When InAlSb2 [P3m1] is calculated with GGA-PBEsol, the atomic volume is 31.7 Å3/atom.
We ran RPA@r²SCAN on BiGaO2S [P4mm] and found that its E_form is -1.41 eV atom⁻¹.
When Cs2LiTlCl6 [Fm-3m] is calculated with GGA-PBEsol, the wavenumber of the lowest-lying optical phonon at the Brillouin zone centre (negative if imaginary) is 39.62 1/cm, the average ε∞ is 3.545, the long-wavelength refractive index n∞ averaged over polarisation directions is 1.883 and the birefringence Δn (ne − no) is 0.000.
We ran MACE-MPA-0 (machine-learned potential) on SrNiRuGe2 [I-4m2] (-1.5% biaxial strain in the (001) plane) and found that its atomic volume is 18.8 Å3/atom.
When ZrTi2SnS8 [P2/m] (+0.75% biaxial strain in the (001) plane) is calculated with LDA, the density of electronic states g(E) within roughly 0.4 eV on either side of the Fermi level is 0.184 states/eV per atom.
We ran GFN1-xTB (tight binding) on InB4NAs4 [R3m] (remark: without LO-TO splitting) and found that its ω_max(Γ) is 883 1/cm.
When MgWSe4 [C2/c] is calculated with rVV10, the E_form is -0.43 eV atom⁻¹.
When Mg2Sn3 [R-3m] is calculated with r²SCAN (remark: without LO-TO splitting), the ω_max(Γ) is 216 1/cm.